{"compound": "LaBi4ScO9", "space_group": "Cm", "system": "on the lattice of LaY4ScO9", "method": "hybrid DFT (HSE06)", "theoretical band gap [eV]": 2.52}
{"compound": "PdAu5Ag4", "space_group": "Cmmm", "method": "HSEsol", "theoretical band gap [eV]": 0.00}
{"compound": "MoMnOsZn", "space_group": "F-43m", "method": "PBEsol+DMFT", "theoretical band gap [eV]": 0.00}
{"compound": "BaH4O2Br2", "space_group": "C2/m", "system": "on the lattice of SrH4O2Br2", "method": "DD-RSH-CAM", "theoretical band gap [eV]": 8.43}
{"compound": "Pb3Se2Te", "space_group": "P31m", "method": "DFT (LDA)", "theoretical band gap [eV]": 1.13}
{"compound": "ordered In0.5Ga0.5P0.25As0.75", "space_group": "Cc", "system": "P1 order with 58% unlike pairs", "method": "hybrid DFT (HSE06)", "theoretical band gap [eV]": 0.83}
{"compound": "CoSnF6", "space_group": "R-3", "method": "GW (G₀W₀@r²SCAN)", "theoretical band gap [eV]": 4.53}
{"compound": "CdPb4S5", "space_group": "I4/mmm", "method": "GW (G₀W₀@HSE06)", "theoretical band gap [eV]": 1.35}
{"compound": "Ba3Sc4O9", "space_group": "R-3", "method": "DFT-PBEsol", "theoretical band gap [eV]": 3.62}
{"compound": "PdNi6Sn4", "space_group": "P3m1", "method": "AM05", "theoretical band gap [eV]": 0.00}
{"compound": "Ti10ON", "space_group": "P-1", "method": "hybrid DFT (HSE06)", "theoretical band gap [eV]": 0.00}
{"compound": "LaYO3", "space_group": "R-3", "system": "at 3 GPa", "method": "DFT-PBEsol", "theoretical band gap [eV]": 3.95}
{"compound": "C4H10N4O2", "space_group": "P-1", "method": "r²SCAN0", "theoretical band gap [eV]": 7.30}
{"compound": "V9MoW", "space_group": "Cm", "method": "DFT (r2SCAN)", "theoretical band gap [eV]": 0.00}
{"compound": "Nb4W5", "space_group": "P-3m1", "method": "MS-B86bl", "theoretical band gap [eV]": 0.00}
{"compound": "Ru7PtNi2", "space_group": "P3m1", "method": "optB86b-vdW", "theoretical band gap [eV]": 0.00}
{"compound": "YbPt", "space_group": "Pm-3m", "system": "-1.2% biaxial strain in the (111) plane", "method": "hybrid DFT (HSE06)", "remark": "doubtful", "theoretical band gap [eV]": 0.27}
{"compound": "Ni5CuAl4", "space_group": "P4/mmm", "method": "hybrid DFT (HSE06)", "theoretical band gap [eV]": 0.00}
{"compound": "ZrTeSe", "space_group": "P-3m1", "method": "hybrid DFT (HSE06)", "theoretical band gap [eV]": 0.00}
{"compound": "CaSn2Bi2", "space_group": "R-3m", "system": "-2% biaxial strain in the (10-10) plane", "method": "hybrid DFT (HSE06)", "theoretical band gap [eV]": 0.00}
{"compound": "AlBNAs", "space_group": "P3m1", "system": "on the lattice of AlBNP", "method": "r²SCAN+rVV10", "theoretical band gap [eV]": 0.00}
{"compound": "WTeO6", "space_group": "P-3", "method": "DFT (LDA)", "theoretical band gap [eV]": 1.61}
{"compound": "Cd2Ge3O8", "space_group": "C2/m", "system": "+2.4% uniaxial strain along [100]", "method": "RS-DDH", "theoretical band gap [eV]": 4.04}
{"compound": "RuPd3Ir2Si3", "space_group": "Imm2", "method": "hybrid DFT (HSE06)", "theoretical band gap [eV]": 0.00}
{"compound": "PdNiInSn", "space_group": "P4mm", "system": "on the lattice of PdNiInBi", "method": "hybrid DFT (HSE06)", "theoretical band gap [eV]": 0.00}
{"compound": "MoO3", "space_group": "P63", "method": "mTASK", "theoretical band gap [eV]": 3.03, "measured": "MoO3 (α, orthorhombic, Pnma): optical gap = 3.1 eV (powder, 298 K, approximate, UV-Vis diffuse reflectance)"}
{"compound": "Cu2PbS2Te", "space_group": "Imm2", "system": "at 1 GPa", "method": "hybrid DFT (HSE06)", "theoretical band gap [eV]": 0.00}
{"compound": "Cu2ZnSi2", "space_group": "C2/m", "system": "-1% biaxial strain in the (001) plane", "method": "DFT (LDA)", "theoretical band gap [eV]": 0.00}
{"compound": "ordered Sn0.5Si0.5P", "space_group": "I-42d", "method": "AM05", "theoretical band gap [eV]": 0.00}
{"compound": "Ti2CrIr2NiIn2", "space_group": "P-4m2", "method": "LDA (VWN)", "theoretical band gap [eV]": 0.00}
{"compound": "ScNi4Zn", "space_group": "F-43m", "system": "+0.75% biaxial strain in the (001) plane", "method": "HISS", "theoretical band gap [eV]": 0.00}
{"compound": "Hg2Al2SeTe3", "space_group": "C2", "method": "hybrid DFT (HSE06)", "theoretical band gap [eV]": 0.00}